Computed values

According to r²SCAN, harmonic, NaBa3Ti5Ta3O21 (Cmc21) (element: Ti) has a 1D u_rms(Ti) at 298 K (r2SCAN) of 0.078 Å.
At the r²SCAN, harmonic level, TiGeO4 (Cmmm, orthorhombic) (element: Ti) shows a 1D u_rms(Ti) at 298 K (r2SCAN) of 0.064 Å.